TaWS3Se [P3m1] was studied in r²SCAN+rVV10, where its DOS near E_F (about ±0.2 eV) equals 0.389 states/eV per atom.
ordered Si0.5Ge0.5 [P63/mmc] was studied in DFT-PBE, where its DOS near E_F (about ±0.2 eV) equals 0.371 states/eV per atom and its energy relative to the Cm phase equals 334.9 meV atom⁻¹.
Within DFT (LDA), Ru3Pt [Pm-3m] is found to have a DOS near E_F (about ±0.2 eV) of 0.965 states/eV per atom and a mean Fermi velocity ⟨v_F⟩ of 6.285 10⁵ m/s.
Within DFT-PBEsol, Ag2In2Sb [Cm] is found to have a DOS near E_F (about ±0.2 eV) of 0.367 states/eV per atom.
Within DFT-PBE, PtNiGeSi [Pmn21] (under biaxial strain of +2.4% in the (100) plane) (remark: doubtful: the k-mesh, or the interpolation on it, may be too coarse) is found to have a DOS near E_F (about ±0.2 eV) of 0.324 states/eV per atom.
InGa2Bi3 [P3m1] (-0.8% biaxial strain in the (0001) plane) was studied in DFT-r2SCAN, where its DOS near E_F (about ±0.2 eV) equals 0.086 states/eV per atom.
Within DFT-PBEsol, SrGa2In2 [Imm2] (under biaxial strain of -2.4% in the (010) plane) is found to have a DOS near E_F (about ±0.2 eV) of 0.315 states/eV per atom.
Within DFT-PBEsol, PdNi3Ge2Si2 [Pm] (+2.4% biaxial strain in the (100) plane, other dimensions held) is found to have a DOS near E_F (about ±0.2 eV) of 0.312 states/eV per atom and a direction-averaged in-plane stress σ_ip (positive for tension) of 7.572 GPa.
Within DFT-PBEsol, NaGa4 [I4/mmm] (under biaxial strain of -2.4% in the (001) plane) is found to have a DOS near E_F (about ±0.2 eV) of 0.193 states/eV per atom, an E(ε) − E(0) of 7.824 meV atom⁻¹ and a direction-averaged in-plane stress σ_ip (positive for tension) of -2.732 GPa.
NiSi [Fm-3m] was studied in DFT-PBE, where its DOS near E_F (about ±0.2 eV) equals 0.590 states/eV per atom, its mean Fermi velocity ⟨v_F⟩ equals 7.929 10⁵ m/s and its energy relative to the P213 phase equals 420.7 meV atom⁻¹.
NaCl-type ScBi (-0.5% axial strain in the [111] direction) was studied in DFT-PBEsol, where its DOS near E_F (about ±0.2 eV) equals 0.198 states/eV per atom, its mean Fermi velocity ⟨v_F⟩ equals 6.488 10⁵ m/s, its E(ε) − E(0) equals 0.139 meV atom⁻¹ and its uniaxial stress σ (positive in tension) equals -0.307 GPa.
CuZr [Pm-3m] was studied in DFT-PBEsol, where its DOS near E_F (about ±0.2 eV) equals 1.346 states/eV per atom, its mean Fermi velocity ⟨v_F⟩ equals 3.000 10⁵ m/s, its spin polarization near E_F equals -3.11 %, its largest local magnetic moment (spin contribution) equals 0.085 μB and its energy relative to the Cm phase equals 37.12 meV atom⁻¹.
Within PBEsol+SOC, hcp Al [P63/mmc] is found to have a DOS near E_F (about ±0.2 eV) of 0.426 states/eV per atom and a mean Fermi velocity ⟨v_F⟩ of 14.67 10⁵ m/s.
Hf2ZrC2N [P3m1] (under biaxial strain of +2.4% in the (0001) plane) was studied in DFT (LDA), where its DOS near E_F (about ±0.2 eV) equals 0.181 states/eV per atom.
Within DFT-PBE, Pt4GeSi3 [Pm] (-1% uniaxial strain along [010]) is found to have a DOS near E_F (about ±0.2 eV) of 0.248 states/eV per atom, an E(ε) − E(0) of 0.588 meV atom⁻¹ and a uniaxial stress σ (positive in tension) of -1.180 GPa.
Within DFT-r2SCAN, hcp Li [P63/mmc] (under biaxial strain of +3.6% in the (11-20) plane) is found to have a DOS near E_F (about ±0.2 eV) of 0.456 states/eV per atom, a mean Fermi velocity ⟨v_F⟩ of 8.800 10⁵ m/s, an E(ε) − E(0) of 4.116 meV atom⁻¹ and a direction-averaged in-plane stress σ_ip (positive for tension) of 0.837 GPa.